Calculated properties

Crystal & Space group & System & Functional & Remark & Result \\
\hline
Au & Fm-3m & isolated 0.71 nm thick (111) slab, slab of 3 atomic layers, ordered Cl adlayer (6.8 atoms/nm²) on the top surface & PBEsol on rescaled r2SCAN geometries & not checked against measurements; the adsorbed atoms are so close that they probably repel and overlap & E$_{ads}$ per Cl atom (vs. ½ Cl$_{2}$, negative = exothermic, ZPE excluded) -0.62 eV \\
H loss from SiH$_{3}$Cl* to give SiH$_{2}$Cl* and H* on the Si-terminated (111) facet of NiSi$_{2}$ already carrying 15.6 Si adatoms per nm² & - & A = 1.15 nm² & RPBE//rev-vdW-DF2 & - & E$_{TS}$ − E(gas-phase reactant) 1.06 eV; transition-state destabilisation relative to the clean surface, both energies referenced to the gas (positive = less stable) 0.30 eV \\
Si$_{3}$Ge (P-4m2) doped with manganese to 7.5×10²⁰ cm⁻³ (6.25% of the germanium sites) & - & ordered alloy, periodic dopants in charge state q = 0, undoped lattice parameters from r2SCAN, w/o SOC & r2SCAN & not checked against measurements & impurity scattering potential for electrons (rms matrix element times cell volume) at q = 0.57 Å⁻¹ and 0.21 eV from the conduction band edge 44 eV Å³ \\
GaMe3 adsorbed on GaN(10-10), with one OH on each top Ga and one H on each top N & - & intact molecule, surface coverage 1.01 nm^-2 & r2SCAN+rVV10 & - & surface distortion energy 0.22 eV; adsorbate preparation energy 0.22 eV; ΔE$_{int}$ of the deformed adsorbate and slab -1.49 eV; non-local dispersion part of the adsorption energy -0.37 eV \\
the reaction Ir(C2H4)2(Cp)* → Ir(C2H4)(Cp)* + C2H4* on Ir(211) precovered with 1.6 (Cp) per nm² & - & 1.82 nm² cell & harmonic transition-state theory on optB88-vdW//rev-vdW-DF2 & the same calculation in rev-vdW-DF2 missed its lab check on clean surfaces' barriers; may be too fast, as any rise to the separated fragments isn't counted & log10 of the unblocked reaction probability per gas-surface encounter at 300 °C (no blocking by the layer) 0.0 \\
clean NiSi(010) surface (indexed in Pnma with b as the shortest axis) & - & Si atom (bonded to 2 Cl, and to 2 Si of the surface) of intact adsorbed SiCl2, adsorbate coverage of 0.89 per nm² & RPBE ΔSCF on r2SCAN+rVV10 geometries & not checked against measurements; the thin slab distorts; the surface is metastable, as it has a lower form; at best metastable, as a reacted form is lower & Si 2p3/2 BE shift from Si with 2 bonded Cl neighbors in SiCl$_{2}$ vapor (WF of the adsorbate-free surface added) -3.84 eV \\
monoclinic HfO$_{2}$ & - & C dopant on an O site complexed with a Sc dopant on a Hf site, spin-1 defect with charge +1, at the oxygen site surrounded by 3 hafnium atoms at an average of 2.08 Å, symmetry close to C1 & HSE06 & the ground state is unsure & summed spin population Σρ(C) 1.22 electrons; summed spin population Σρ(Hf) 0.17 electrons; summed spin population Σρ(O) 0.52 electrons; summed spin population Σρ(Sc) 0.10 electrons \\
interstitial F near the interface of amorphous Al2O3 on amorphous InGaZnO4 & - & 6.3 Å into the amorphous InGaZnO4 from interface 2, bonded to 2 In at charge +1, bonded to 2 In + 1 Zn at charge -1 & HISS & one site in one model; a metastable level in HSE06; involves a charge at which the stack's own anions bond to each other; the same calculation in HSE06 missed its lab check & +1/0 trap level above the valence band edge of amorphous InGaZnO$_{4}$ 2.58 eV \\
4H-SiC(0001), with one OH on each top Si atom & - & ordered monolayer of the aminosilane C14H16F17NSi (O-H* + R-SiMe2(NMe2) → O-SiMe2R* + HNMe2, R = 1H,1H,2H,2H-perfluorodecyl) & rev-vdW-DF2 & not checked against measurements; on the hexagonally stacked one of this polytype's two terraces; a small difference, which magnifies errors; at one density or more, the reference surface relaxed to a lower form & incremental reaction energy per added molecule (2.04 → 2.44 nm⁻², negative if exothermic) 0.1 eV; incremental reaction energy per added molecule (2.44 → 3.05 nm⁻², negative if exothermic) -0.8 eV \\
Si–N bond cleavage by F⁻ in the silicon nitride cluster model SiF$_{3}$-N(SiH$_{3}$)$_{2}$ in aqueous solution & - & extra explicit waters: 2, etchant: 1 M, mechanism: associative & DLPNO-CCSD(T)/CBS//B3LYP-D4 plus ωB97M-V/SMD solvation & this method missed its lab check; the change with temperature is unreliable; ωB97M-V's Si-N barriers are far below those from measured etch rates & common logarithm of the transition-state theory (TST) rate per bond per second in 1 molar etchant at 80 °C 1.8 \\
the reaction SiH2I2* → SiHI2* + H* on Si-terminated IrSi(011) (axes b < a < c) precovered with 5.1 F per nm² & - & 1.57 nm² cell & harmonic transition-state theory on optB88-vdW//rev-vdW-DF2 & the same calculation in rev-vdW-DF2 missed its lab check on clean surfaces' barriers; the saddle is mainly another motion than the bond's breaking & common logarithm of the rate constant of the back reaction in s⁻¹ per site, at 300 °C and unit coverages -0.8 \\
gaseous TiCl3(dmp) & - & name: trichloro(3-dimethylaminopropyl)titanium & ωB97M-V//ωB97X-D3(BJ) & the ion is at best metastable & energy of the optimised cation relative to the vertically ionised molecule -1.23 eV \\
clean Si(111) (2×2) surface with adatoms and rest atoms & - & etch step XeF2(g) → F (on 1 Si) + XeF (on 1 Si) (XeF2 breaking its Xe-F bond), cell area 1.54 nm² & r2SCAN+rVV10 & - & change in zero-point energy from the separated reactants to the product 0.04 eV \\
bare Al(111) & - & Ta atom (bonded to 5 Cl, and to 4 Al of the surface) of intact adsorbed TaCl5, coverage 0.91 per nm² & PBEsol ΔSCF on r2SCAN+rVV10 geometries & not checked against measurements; less sure for a transition metal in a compound & Ta 4f7/2 BE shift from Ta with 5 bonded Cl neighbors in TaCl$_{5}$ vapor (WF of the adsorbate-free surface added) -5.43 eV \\
N_O-H complex near the a-SiO$_{2}$/a-InGaZnO$_{4}$ interface & - & distance from interface 2 into the amorphous InGaZnO$_{4}$: 6.3 Å & r2SCAN & one site in one model; a metastable level in HSE06; the glass itself may hold the carrier; includes a wider rearrangement of the stack; the same calculation in HSE06 missed its lab check & +1/0 trap level above the valence band edge of amorphous InGaZnO$_{4}$ 0.69 eV \\
reaction MoCp2* → Mo(cyclo[CCHCHCHCH])(Cp)* + H* on Si-terminated tetragonal MoSi2(112) & - & - & harmonic transition-state theory on r2SCAN+rVV10//rev-vdW-DF2 & the same calculation in rev-vdW-DF2 missed its lab check on barriers; an adsorbate's ring lies on the surface, and has nearly left its metal; the barrier may be too low, as DFT didn't follow the whole path & common logarithm of the rate constant of the back reaction in s⁻¹ per site, at 300 °C and unit coverages -7.3 \\
clean Ru(0001) surface & - & C atom (bonded to H, 2 C and Zr, and to Ru of the surface) of intact adsorbed ZrCp(NMe2)3, adsorbate coverage of 0.99 per nm² & PBEsol ΔSCF on r2SCAN+rVV10 geometries & its lab check passed, but had no case like this; partly dissociated, with a bond stretched by over 18% & C 1s binding energy (referenced to the Fermi level, calibrated to one measured line) 284.61 eV \\
N1 Nb2 & P-31m & Na dopant on a Nb site & PBEsol on r2SCAN geometries & not checked against measurements & heat of solution of sodium (references: bulk Na and bulk Nb) 2.80 eV \\
rutile GeO$_{2}$ & P4$_{2}$/mnm & Si dopant on a Ge site complexed with H at an interstitial site, charge +1, Cs symmetry, local vibrational mode: the 4th highest of 4, mostly of atoms other than the defect's H and Si & r2SCAN & its lab check passed, but had no case like this; may lie within the host's longitudinal optical band & Δω$_{harm}$ (²⁸Si→³⁰Si at defect Si) -1.7 cm⁻¹ \\
yttrium aluminum garnet (Y$_{3}$Al$_{5}$O$_{12}$) & - & Cl at an interstitial site & DD-RSH-CAM & a lower state may be missing; an unsure finite-size correction; the carriers may be the host's own; a charge may not be stable; the host's gap may be too wide; this method missed its lab check & trap level E$_{t}$ − E$_{v}$ (+5/+3) 1.12 eV; trap depth E$_{c}$ − E$_{t}$ (+5/+3) 6.96 eV \\
cubic Sc$_{2}$O$_{3}$ & Ia-3 & Mg dopant on a Sc site complexed with an O monovacancy, charge +1, on the Sc site with 6 O at 2.08 to 2.16 Å, atom: O with 3 Sc at 2.06 to 2.14 Å and 1 Mg at 2.11 Å, 2.1 Å from the defect & r2SCAN ΔSCF & such values missed their lab check & O 1s core-level shift relative to the perfect crystal 0.18 eV; O 1s initial-state CLS vs. defect-free bulk 0.15 eV; final-state contribution to the O 1s core-level shift relative to the perfect crystal 0.03 eV \\
the aqueous cleavage of the Si-N bond of Si(CH3)(NH2)2-NHSiH3 (a cluster model of SiCN) by OH⁻ with N(CH3)4⁺ & - & 3 further explicit waters, etchant at 1 mol/L, its parts already together, an alternative to the lowest path found, associative path & ωB97M-V/SMD//B3LYP-D4 & this method missed its lab check; ωB97M-V's Si-N barriers are far below those from measured etch rates & maximum Gibbs energy rise from the reactants or any minimum to a later transition state at 25 °C 88.7 kJ/mol \\
MoCl$_{4}$ + SiH$_{3}$ → MoCl$_{3}$ + SiH$_{3}$Cl reaction with all species adsorbed on Si-terminated Mo$_{5}$Si$_{3}$(110) & - & - & optB88-vdW//rev-vdW-DF2 & this method puts whole depositions too far uphill; a bond is so stretched that an adsorbate may be little more than its pieces & Δ$_{r}$E for separately adsorbed species -0.44 eV \\
N2 Ta1 Ti1 & I4$_{1}$/amd & Zn diffusing by the vacancy mechanism, ordered compound, not a random alloy, X_N–V_N pair (X = migrating atom) & optB86b-vdW on r2SCAN geometries & not checked against measurements; activation energies built on it missed their lab check & activation energy for migration in the [010] direction 2.74 eV; upper bound on the 3D migration barrier 2.77 eV; highest saddle-point energy for solute jumps, relative to the most stable solute–vacancy pair 1.74 eV \\